Mg3Pd2Ag3 (P-62m), V_Mg⁰, 24-atom cell; MS-B86bl; density of states N(E) averaged over approximately EF ± 0.4 eV: 0.317 states/eV per atom
6R-TaSe2 (R3m), Bi substituting for Se (site 1 of 4), 1 in 16; r2SCAN+D3(BJ) (remark: doubtful: the cells may differ in a second way, such as a distortion that only some of them made, so their differences needn't come from the stated change); density of states N(E) averaged over approximately EF ± 0.4 eV: 0.518 states/eV per atom
V3Al (Cmmm); HSE06; density of states N(E) averaged over approximately EF ± 0.4 eV: 0.829 states/eV per atom
Cu3SbSe4 (I-42m), Bi substituting for Sb, 1 in 4; HSEsol; density of states N(E) averaged over approximately EF ± 0.4 eV: 0.205 states/eV per atom
Nb4InC2O (P-6m2); r²SCAN; density of states N(E) averaged over approximately EF ± 0.4 eV: 0.423 states/eV per atom
Gd3SnO (C222); PBEsol; density of states N(E) averaged over approximately EF ± 0.4 eV: 1.366 states/eV per atom; largest on-site spin moment: 6.910 Bohr magnetons
TaIr7 (Fm-3m); r2SCAN+SOC; density of states N(E) averaged over approximately EF ± 0.4 eV: 0.718 states/eV per atom
IrRh4Al5 (P4/mmm), V_Rh⁰ (site 1 of 2), 40-atom cell; LDA; density of states N(E) averaged over approximately EF ± 0.4 eV: 0.288 states/eV per atom
V3Mo5N8 (P-6m2); LDA; density of states N(E) averaged over approximately EF ± 0.4 eV: 0.436 states/eV per atom
Ag8Cu (P-31m), neutral Cu-on-Ag antisite (next to 9 Ag and 3 Cu), 27-atom cell; r²SCAN (remark: doubtful); density of states N(E) averaged over approximately EF ± 0.4 eV: 0.294 states/eV per atom
Zr3NiCu2Al3 (P31m), Fe substituting for Cu, 1 in 6; PBEsol; density of states N(E) averaged over approximately EF ± 0.4 eV: 0.622 states/eV per atom
YPt2Pd3 (C2/m), Zn_Pt (next to 6 Pd and 6 Pt), 1 in 12; r2SCAN+SOC; density of states N(E) averaged over approximately EF ± 0.4 eV: 0.704 states/eV per atom
Mg3NbFe8 (Cm), Pt_Fe (site 3 of 4), 1 in 24; r2SCAN+rVV10; density of states N(E) averaged over approximately EF ± 0.4 eV: 0.667 states/eV per atom; degree of spin polarisation around EF: -34.87 %; net magnetic moment of the simulation cell (spin only): 51.26 Bohr magnetons; largest on-site spin moment: 2.719 Bohr magnetons
Ge3SiC (Cm), N_C (next to 3 Ge and 1 Si), 1 in 6; BLYP; density of states N(E) averaged over approximately EF ± 0.4 eV: 0.107 states/eV per atom
HfTi7N8 (Cmmm); HSE03; density of states N(E) averaged over approximately EF ± 0.4 eV: 0.355 states/eV per atom
cubic V4GaSe8, Fe_V, 25% Fe; r²SCAN; density of states N(E) averaged over approximately EF ± 0.4 eV: 0.310 states/eV per atom; degree of spin polarisation around EF: 9.11 %; net magnetic moment of the simulation cell (spin only): 4 Bohr magnetons; largest on-site spin moment: 2.236 Bohr magnetons
pentaniobium trisilicide (Nb5Si3) (Fmmm), As_Si (9-fold site), 1 in 12; LDA; density of states N(E) averaged over approximately EF ± 0.4 eV: 0.469 states/eV per atom
WSi2C3 (P3m1), Sn_C (next to 1 Si and 3 W), 16.7% Sn; HSE06; density of states N(E) averaged over approximately EF ± 0.4 eV: 0.235 states/eV per atom
Ni5As2 (C2/c), neutral Ni vacancy (11-fold site), 28-atom cell; r2SCAN+rVV10; density of states N(E) averaged over approximately EF ± 0.4 eV: 0.624 states/eV per atom
Cr2NiB2 (P4/mbm); r2SCAN-L; density of states N(E) averaged over approximately EF ± 0.4 eV: 0.744 states/eV per atom
Pt5Sn (Cmmm), V_Sn⁰, 36-atom cell; PBEsol; density of states N(E) averaged over approximately EF ± 0.4 eV: 0.857 states/eV per atom
Ti3CrCN3 (R3m), neutral N-on-C antisite, 32-atom cell; BEEF-vdW; density of states N(E) averaged over approximately EF ± 0.4 eV: 0.364 states/eV per atom; degree of spin polarisation around EF: -7.68 %; net magnetic moment of the simulation cell (spin only): 8.635 Bohr magnetons; largest on-site spin moment: 2.273 Bohr magnetons
FePdNi2N (P4/mmm), Mn_Fe, 1 in 6; PBEsol; density of states N(E) averaged over approximately EF ± 0.4 eV: 0.999 states/eV per atom; degree of spin polarisation around EF: -35.23 %; net magnetic moment of the simulation cell (spin only): 23.28 Bohr magnetons; largest on-site spin moment: 2.872 Bohr magnetons
HfNbO4 (P-421m), V_O⁰ (next to 2 Hf and 1 Nb), 24-atom cell; r²SCAN; density of states N(E) averaged over approximately EF ± 0.4 eV: 0.395 states/eV per atom